- non-polar orthorhombic Hf0.5Zr0.5O2 (space group Pbcn) doped with 37.5 cat.% Ti, zero pressure, one Ti12Hf10Zr10O64 SQS: r²SCAN+rVV10 effective coordination number of O 2.8, mean bond length of O 2.023 Å
- tetragonal (P42/nmc) HfO2 with La on 12.5% of the cation sites, Ge on 6.25% of the cation sites and compensating vacancies on 3.12% of the O sites, stress-free, one quasi-random Hf26La4Ge2O62 cell: r²SCAN+rVV10 (remark: the tetragonal cell is distorted, and is tetragonal only on average) effective coordination number of O 3.0, mean bond length of O 2.107 Å
- antipolar orthorhombic ZrO2 (space group Pbca) in which gallium and scandium substitute for 6.25% and 6.25% of the cations, respectively, and 3.12% of the oxygen sites are left empty to compensate, zero pressure, one Zr28Ga2Sc2O62 SQS: r²SCAN+rVV10 effective coordination number of O 3.4, mean bond length of O 2.130 Å
- cubic zinc-blende ZnO with 4.17% of the cations substituted by Na and 4.17% by Sc, zero pressure, one Zn44Na2Sc2O48 SQS: r²SCAN+rVV10 effective coordination number of O 3.9, mean bond length of O 1.971 Å
- Hf0.5Zr0.5O2 with the monoclinic P21/c structure, La acceptors on 12.5% of the cation sublattice, O-site vacancies (3.12%) providing charge compensation, coherent with the (001) plane of the polar phase at 0% biaxial strain, in its own most stable orientation, one SQS supercell (Hf14Zr14La4O62): r²SCAN+rVV10 effective coordination number of O 3.2, mean bond length of O 2.141 Å
- tetragonal (P42/nmc) Hf0.5Zr0.5O2 with Ce on 12.5% of the cation sites, clamped to the polar phase's (111) plane at 0% biaxial strain, in its own lowest orientation, one quasi-random Hf14Zr14Ce4O64 cell: r²SCAN+rVV10 (remark: the tetragonal cell is distorted, and is tetragonal only on average) effective coordination number of O 3.3, mean bond length of O 2.161 Å
- polar orthorhombic (Pca21) Hf0.5Zr0.5O2 with Ca on 6.25% of the cation sites and compensating vacancies on 3.12% of the O sites, zero pressure, one Hf15Zr15Ca2O62 SQS: r²SCAN+rVV10 effective coordination number of O 3.4, mean bond length of O 2.136 Å
- Ge-doped m-Hf0.5Zr0.5O2 (P21/c), 6.25 cat% Ge, coherent with the (001) plane of the polar phase at +2% biaxial strain, in its own most stable orientation, one SQS supercell (Hf15Zr15Ge2O64): r²SCAN+rVV10 effective coordination number of O 3.3, mean bond length of O 2.111 Å